Relaxed structures from a DFT study of hexafluoroacetylacetone (enol) adsorbed on bare MgO(100)

They can include metastable forms and reference structures, such as a clean host or a free molecule. Learned potentials proposed many of the starting structures, and made any amorphous part.

A slab (C5F6H2Mg48O50), relaxed in r2SCAN+rVV10 with the first 32 atoms held:
111
Lattice="11.8655 0 0 0 11.8655 0 0 0 25" pbc="T T F"
O 1.464 1.476 5
O 4.431 1.476 5
O 7.397 1.476 5
O 10.364 1.476 5
Mg 2.948 2.96 5.04
Mg 5.915 2.96 5.04
Mg 8.881 2.96 5.04
Mg 11.847 2.96 5.04
O 1.464 4.442 5
O 4.431 4.442 5
O 7.397 4.442 5
O 10.364 4.442 5
Mg 2.948 5.926 5.04
Mg 5.915 5.926 5.04
Mg 8.881 5.926 5.04
Mg 11.847 5.926 5.04
O 1.464 7.408 5
O 4.431 7.408 5
O 7.397 7.408 5
O 10.364 7.408 5
Mg 2.948 8.892 5.04
Mg 5.915 8.892 5.04
Mg 8.881 8.892 5.04
Mg 11.847 8.892 5.04
O 1.464 10.375 5
O 4.431 10.375 5
O 7.397 10.375 5
O 10.364 10.375 5
Mg 2.948 11.859 5.04
Mg 5.915 11.859 5.04
Mg 8.881 11.859 5.04
Mg 11.847 11.859 5.04
O 8.892 0.007 7.149
O 11.837 0.002 7.128
Mg 1.466 1.482 7.13
Mg 4.428 1.476 7.119
Mg 7.397 1.469 7.129
Mg 10.364 1.476 7.079
O 11.832 2.948 7.149
O 2.946 2.96 7.123
O 5.917 2.962 7.117
O 8.887 2.953 7.129
Mg 1.465 4.441 7.125
Mg 4.426 4.443 7.12
Mg 10.371 4.443 7.13
Mg 7.384 4.456 7.106
O 2.949 5.926 7.116
O 5.911 5.928 7.115
O 8.878 5.923 7.117
O 11.846 5.923 7.119
Mg 1.466 7.406 7.119
Mg 4.431 7.408 7.115
Mg 7.397 7.414 7.121
Mg 10.364 7.412 7.119
O 2.953 8.886 7.112
O 5.914 8.891 7.116
O 8.88 8.894 7.123
O 11.851 8.89 7.117
Mg 1.478 10.361 7.109
Mg 4.434 10.374 7.118
Mg 7.399 10.374 7.125
Mg 10.358 10.374 7.13
O 2.95 11.854 7.117
O 5.917 11.86 7.119
O 1.461 1.453 9.21
O 4.436 1.477 9.226
O 7.403 1.493 9.238
Mg 2.959 2.961 9.226
Mg 5.896 2.961 9.199
Mg 8.798 3.042 9.173
O 4.431 4.444 9.237
O 10.347 4.437 9.238
O 1.478 4.464 9.227
O 7.377 4.463 9.227
Mg 2.949 5.928 9.201
Mg 5.907 5.933 9.199
Mg 8.878 5.944 9.199
Mg 11.846 5.938 9.202
O 1.466 7.406 9.236
O 4.431 7.409 9.235
O 7.395 7.409 9.237
O 10.362 7.404 9.227
Mg 2.955 8.884 9.195
Mg 5.912 8.891 9.201
Mg 8.879 8.881 9.226
Mg 11.854 8.87 9.216
O 1.493 10.347 9.217
O 4.434 10.373 9.236
O 7.376 10.361 9.227
O 10.387 10.38 9.21
Mg 0.071 11.769 9.175
Mg 2.97 11.852 9.215
Mg 5.902 11.86 9.201
O 10.345 1.496 9.28
Mg 0.047 3.039 9.311
Mg 8.801 11.792 9.311
H 10.325 1.512 10.256
O 9.486 0.191 11.432
O 11.652 2.357 11.432
F 2.429 2.67 11.645
F 9.174 9.413 11.649
F 2.703 0.511 11.738
F 11.332 9.14 11.736
C 0.42 1.339 11.765
C 10.505 11.423 11.766
C 11.831 0.013 11.912
C 1.911 1.534 12.149
C 10.31 9.932 12.15
H 0.699 11.145 12.216
F 2.034 1.606 13.48
F 10.242 9.808 13.481

A slab (C5F6H2Mg48O50), relaxed in r2SCAN+rVV10 with the first 32 atoms held:
111
Lattice="11.8655 0 0 0 11.8655 0 0 0 25" pbc="T T F"
O 1.464 1.476 5
O 4.431 1.476 5
O 7.397 1.476 5
O 10.364 1.476 5
Mg 2.948 2.96 5.04
Mg 5.915 2.96 5.04
Mg 8.881 2.96 5.04
Mg 11.847 2.96 5.04
O 1.464 4.442 5
O 4.431 4.442 5
O 7.397 4.442 5
O 10.364 4.442 5
Mg 2.948 5.926 5.04
Mg 5.915 5.926 5.04
Mg 8.881 5.926 5.04
Mg 11.847 5.926 5.04
O 1.464 7.408 5
O 4.431 7.408 5
O 7.397 7.408 5
O 10.364 7.408 5
Mg 2.948 8.892 5.04
Mg 5.915 8.892 5.04
Mg 8.881 8.892 5.04
Mg 11.847 8.892 5.04
O 1.464 10.375 5
O 4.431 10.375 5
O 7.397 10.375 5
O 10.364 10.375 5
Mg 2.948 11.859 5.04
Mg 5.915 11.859 5.04
Mg 8.881 11.859 5.04
Mg 11.847 11.859 5.04
Mg 1.456 4.439 7.023
Mg 1.465 1.476 7.14
Mg 4.441 1.469 7.121
Mg 7.402 1.475 7.12
Mg 10.357 1.472 7.125
O 5.91 2.957 7.114
O 8.882 2.955 7.115
Mg 4.433 4.441 7.139
Mg 7.403 4.445 7.119
Mg 10.361 4.441 7.145
O 5.906 5.928 7.114
O 8.88 5.929 7.114
Mg 1.464 7.41 7.14
Mg 4.44 7.415 7.12
Mg 7.4 7.41 7.12
Mg 10.351 7.415 7.119
O 2.952 8.887 7.115
O 5.913 8.894 7.113
O 8.877 8.898 7.109
O 11.85 8.89 7.113
Mg 1.464 10.375 7.113
Mg 4.437 10.375 7.116
Mg 7.399 10.375 7.116
Mg 10.36 10.375 7.118
O 2.954 11.859 7.111
O 5.917 11.857 7.114
O 8.879 11.856 7.113
O 11.847 11.86 7.115
O 0.01 2.98 7.162
O 2.922 2.988 7.163
O 0.012 5.903 7.156
O 2.918 5.898 7.164
O 10.34 1.443 9.227
O 1.486 1.465 9.204
O 4.457 1.455 9.229
O 7.398 1.478 9.231
Mg 5.935 2.96 9.198
Mg 8.871 2.969 9.217
O 4.429 4.444 9.212
O 7.392 4.444 9.226
O 10.361 4.442 9.19
Mg 5.934 5.927 9.199
Mg 8.864 5.932 9.239
O 1.479 7.415 9.23
O 4.448 7.426 9.237
O 7.389 7.414 9.217
O 10.344 7.442 9.196
Mg 2.951 8.909 9.196
Mg 5.923 8.896 9.201
Mg 8.876 8.895 9.204
Mg 11.84 8.908 9.199
O 1.466 10.373 9.228
O 4.432 10.374 9.231
O 7.398 10.377 9.233
O 10.365 10.375 9.229
Mg 2.951 11.843 9.195
Mg 11.849 11.84 9.2
Mg 5.924 11.855 9.201
Mg 8.877 11.854 9.203
Mg 11.765 2.849 9.309
Mg 3.03 2.874 9.274
Mg 3.028 6 9.263
Mg 11.748 6.013 9.259
O 1.498 4.491 9.739
C 1.079 4.417 11.13
O 0.346 3.244 11.305
F 3.102 3.196 11.513
C 0.304 5.62 11.58
H 0.802 6.578 11.613
F 3.171 5.374 11.731
H 11.308 3.537 11.807
F 8.967 6.716 11.778
C 2.382 4.285 11.934
C 10.922 5.448 12.136
O 10.302 4.351 12.303
F 10.741 7.845 12.339
C 10.107 6.675 12.533
F 2.198 4.149 13.232
F 9.72 6.629 13.807

A slab (C5F6H2Mg48O50), relaxed in r2SCAN+rVV10 with the first 32 atoms held:
111
Lattice="11.8655 0 0 0 11.8655 0 0 0 25" pbc="T T F"
O 1.464 1.476 5
O 4.431 1.476 5
O 7.397 1.476 5
O 10.364 1.476 5
Mg 2.948 2.96 5.04
Mg 5.915 2.96 5.04
Mg 8.881 2.96 5.04
Mg 11.847 2.96 5.04
O 1.464 4.442 5
O 4.431 4.442 5
O 7.397 4.442 5
O 10.364 4.442 5
Mg 2.948 5.926 5.04
Mg 5.915 5.926 5.04
Mg 8.881 5.926 5.04
Mg 11.847 5.926 5.04
O 1.464 7.408 5
O 4.431 7.408 5
O 7.397 7.408 5
O 10.364 7.408 5
Mg 2.948 8.892 5.04
Mg 5.915 8.892 5.04
Mg 8.881 8.892 5.04
Mg 11.847 8.892 5.04
O 1.464 10.375 5
O 4.431 10.375 5
O 7.397 10.375 5
O 10.364 10.375 5
Mg 2.948 11.859 5.04
Mg 5.915 11.859 5.04
Mg 8.881 11.859 5.04
Mg 11.847 11.859 5.04
Mg 10.373 1.469 7.029
Mg 1.464 1.47 7.145
Mg 4.427 1.478 7.116
Mg 7.397 1.475 7.138
O 2.948 2.963 7.113
O 5.921 2.963 7.113
Mg 4.43 4.445 7.119
Mg 7.39 4.448 7.121
Mg 10.363 4.444 7.138
Mg 1.477 4.45 7.116
O 2.951 5.931 7.111
O 5.915 5.927 7.114
O 8.877 5.921 7.115
O 11.845 5.923 7.113
Mg 1.468 7.41 7.118
Mg 4.43 7.409 7.116
Mg 7.392 7.409 7.117
Mg 10.364 7.41 7.113
O 2.95 8.89 7.114
O 5.912 8.89 7.114
O 8.874 8.891 7.11
O 11.848 8.892 7.115
Mg 1.466 10.374 7.128
Mg 4.428 10.373 7.119
Mg 7.39 10.369 7.121
Mg 10.367 10.378 7.142
O 2.947 11.854 7.115
O 5.918 11.856 7.113
O 8.905 0.021 7.161
O 11.821 0.014 7.164
O 8.91 2.934 7.163
O 11.818 2.938 7.153
Mg 2.958 0 9.207
O 1.474 1.484 9.197
O 4.436 1.478 9.225
O 7.395 1.476 9.208
Mg 0.072 3.038 9.236
Mg 2.966 2.964 9.223
Mg 5.897 2.959 9.197
O 4.437 4.446 9.22
O 1.482 4.471 9.202
O 7.381 4.459 9.239
O 10.354 4.453 9.233
Mg 2.952 5.929 9.202
Mg 5.906 5.93 9.201
Mg 8.878 5.944 9.196
Mg 11.853 5.943 9.198
O 1.463 7.407 9.23
O 4.431 7.409 9.234
O 7.397 7.408 9.231
O 10.362 7.406 9.228
Mg 2.952 8.887 9.202
Mg 5.906 8.889 9.2
Mg 8.878 8.877 9.194
Mg 11.843 8.875 9.201
O 1.491 10.342 9.23
O 4.431 10.377 9.23
O 7.372 10.355 9.228
O 10.341 10.358 9.2
Mg 5.897 11.859 9.196
Mg 8.803 3.029 9.266
Mg 8.805 11.774 9.274
Mg 0.059 11.746 9.354
O 10.33 1.553 9.72
C 10.753 1.425 11.135
O 11.479 0.298 11.299
F 8.71 0.23 11.496
C 11.483 2.668 11.599
H 10.992 3.631 11.572
F 8.644 2.409 11.707
H 0.787 0.722 11.93
C 9.431 1.314 11.919
F 2.824 3.791 11.858
C 0.853 2.543 12.141
O 1.503 1.422 12.311
F 1.029 4.908 12.367
C 1.664 3.745 12.57
F 9.595 1.186 13.222
F 2.005 3.682 13.858

A slab (C5F6H2Mg48O50), relaxed in r2SCAN+rVV10 with the first 32 atoms held:
111
Lattice="11.8655 0 0 0 11.8655 0 0 0 25" pbc="T T F"
O 1.464 1.476 5
O 4.431 1.476 5
O 7.397 1.476 5
O 10.364 1.476 5
Mg 2.948 2.96 5.04
Mg 5.915 2.96 5.04
Mg 8.881 2.96 5.04
Mg 11.847 2.96 5.04
O 1.464 4.442 5
O 4.431 4.442 5
O 7.397 4.442 5
O 10.364 4.442 5
Mg 2.948 5.926 5.04
Mg 5.915 5.926 5.04
Mg 8.881 5.926 5.04
Mg 11.847 5.926 5.04
O 1.464 7.408 5
O 4.431 7.408 5
O 7.397 7.408 5
O 10.364 7.408 5
Mg 2.948 8.892 5.04
Mg 5.915 8.892 5.04
Mg 8.881 8.892 5.04
Mg 11.847 8.892 5.04
O 1.464 10.375 5
O 4.431 10.375 5
O 7.397 10.375 5
O 10.364 10.375 5
Mg 2.948 11.859 5.04
Mg 5.915 11.859 5.04
Mg 8.881 11.859 5.04
Mg 11.847 11.859 5.04
O 8.89 0.002 7.128
O 11.836 0.007 7.149
Mg 1.465 1.469 7.129
Mg 4.434 1.476 7.119
Mg 7.396 1.482 7.131
Mg 10.364 1.476 7.079
O 8.895 2.948 7.149
O 2.946 2.962 7.117
O 5.916 2.96 7.123
O 11.84 2.953 7.129
Mg 4.436 4.443 7.12
Mg 7.397 4.441 7.125
Mg 10.357 4.443 7.13
Mg 1.478 4.456 7.106
O 2.951 5.928 7.115
O 5.913 5.926 7.116
O 8.882 5.923 7.119
O 11.85 5.923 7.117
Mg 1.465 7.414 7.121
Mg 4.431 7.408 7.115
Mg 7.396 7.406 7.119
Mg 10.364 7.412 7.119
O 2.948 8.891 7.116
O 5.909 8.886 7.112
O 8.877 8.89 7.117
O 11.848 8.894 7.123
Mg 1.463 10.374 7.125
Mg 4.428 10.374 7.118
Mg 7.384 10.361 7.109
Mg 10.369 10.374 7.13
O 2.945 11.86 7.119
O 5.913 11.854 7.117
O 1.459 1.493 9.238
O 4.426 1.477 9.227
O 7.402 1.453 9.211
Mg 0.064 3.042 9.173
Mg 2.966 2.961 9.199
Mg 5.903 2.961 9.226
O 4.431 4.445 9.237
O 10.381 4.437 9.239
O 1.485 4.463 9.227
O 7.384 4.464 9.228
Mg 2.955 5.933 9.199
Mg 5.913 5.928 9.201
Mg 8.882 5.938 9.202
Mg 11.849 5.944 9.199
O 1.467 7.409 9.237
O 4.431 7.409 9.235
O 7.396 7.406 9.236
O 10.365 7.404 9.227
Mg 2.95 8.891 9.201
Mg 5.907 8.884 9.195
Mg 8.874 8.87 9.216
Mg 11.848 8.881 9.226
O 7.369 10.347 9.217
O 1.486 10.362 9.228
O 4.428 10.373 9.236
O 10.341 10.38 9.211
Mg 8.791 11.769 9.175
Mg 2.96 11.86 9.201
Mg 5.892 11.852 9.215
O 10.383 1.495 9.28
Mg 8.815 3.039 9.313
Mg 0.06 11.792 9.311
H 10.403 1.512 10.257
O 11.241 0.189 11.433
O 9.077 2.357 11.433
F 6.434 2.672 11.647
F 6.16 0.514 11.742
F 9.393 9.141 11.738
F 11.552 9.412 11.651
C 8.443 1.34 11.769
C 10.223 11.423 11.769
C 8.897 0.014 11.918
C 6.952 1.536 12.152
C 10.415 9.931 12.153
H 8.163 11.147 12.225
F 6.828 1.609 13.483
F 10.483 9.805 13.483

A slab (C5F6H2Mg48O50), relaxed in r2SCAN+rVV10 with the first 32 atoms held:
111
Lattice="11.8655 0 0 0 11.8655 0 0 0 25" pbc="T T F"
O 1.464 1.476 5
O 4.431 1.476 5
O 7.397 1.476 5
O 10.364 1.476 5
Mg 2.948 2.96 5.04
Mg 5.915 2.96 5.04
Mg 8.881 2.96 5.04
Mg 11.847 2.96 5.04
O 1.464 4.442 5
O 4.431 4.442 5
O 7.397 4.442 5
O 10.364 4.442 5
Mg 2.948 5.926 5.04
Mg 5.915 5.926 5.04
Mg 8.881 5.926 5.04
Mg 11.847 5.926 5.04
O 1.464 7.408 5
O 4.431 7.408 5
O 7.397 7.408 5
O 10.364 7.408 5
Mg 2.948 8.892 5.04
Mg 5.915 8.892 5.04
Mg 8.881 8.892 5.04
Mg 11.847 8.892 5.04
O 1.464 10.375 5
O 4.431 10.375 5
O 7.397 10.375 5
O 10.364 10.375 5
Mg 2.948 11.859 5.04
Mg 5.915 11.859 5.04
Mg 8.881 11.859 5.04
Mg 11.847 11.859 5.04
O 2.941 -0.001 7.129
O 11.861 0.004 7.149
Mg 1.465 1.476 7.079
Mg 4.431 1.483 7.129
Mg 7.401 1.476 7.119
Mg 10.363 1.471 7.13
O 2.937 2.945 7.149
O 11.857 2.95 7.129
O 5.912 2.958 7.119
O 8.879 2.963 7.117
Mg 1.47 4.444 7.13
Mg 4.43 4.443 7.125
Mg 7.395 4.443 7.119
Mg 10.35 4.456 7.109
O 2.949 5.924 7.123
O 5.915 5.926 7.116
O 8.875 5.931 7.112
O 11.843 5.927 7.117
Mg 1.465 7.406 7.119
Mg 4.432 7.403 7.121
Mg 7.397 7.409 7.115
Mg 10.363 7.411 7.119
O 2.951 8.894 7.117
O 5.917 8.889 7.115
O 8.88 8.891 7.116
O 11.848 8.895 7.119
Mg 1.458 10.375 7.129
Mg 4.444 10.362 7.106
Mg 7.403 10.374 7.121
Mg 10.363 10.376 7.125
O 5.912 11.855 7.117
O 8.883 11.857 7.123
O 4.426 1.459 9.238
O 7.393 1.474 9.227
O 10.369 1.499 9.211
Mg 5.927 2.958 9.202
Mg 8.859 2.966 9.216
Mg 11.758 3.049 9.176
O 1.442 4.438 9.211
O 7.394 4.444 9.236
O 4.452 4.455 9.228
O 10.336 4.471 9.217
Mg 2.949 5.936 9.226
Mg 5.917 5.926 9.201
Mg 8.873 5.933 9.195
Mg 11.84 5.948 9.215
O 1.466 7.414 9.227
O 4.433 7.408 9.237
O 7.397 7.409 9.235
O 10.362 7.412 9.236
Mg 2.95 8.873 9.198
Mg 5.922 8.884 9.199
Mg 8.879 8.889 9.201
Mg 11.848 8.879 9.201
O 1.482 10.381 9.238
O 4.452 10.355 9.227
O 7.398 10.373 9.237
O 10.35 10.354 9.228
Mg 3.031 11.776 9.172
Mg 5.933 11.856 9.199
Mg 8.87 11.857 9.226
O 1.484 1.457 9.279
Mg 3.027 3.025 9.312
Mg 11.781 11.779 9.311
H 1.499 1.434 10.255
O 0.182 0.598 11.432
O 2.346 2.765 11.431
F 9.405 0.284 11.65
F 2.656 5.409 11.643
F 9.13 2.442 11.742
F 0.498 5.68 11.741
C 11.413 1.616 11.767
C 1.328 3.398 11.764
C 0.001 2.942 11.912
C 1.522 4.889 12.149
C 9.922 1.42 12.153
H 11.134 3.675 12.22
F 9.801 1.349 13.483
F 1.598 5.012 13.479
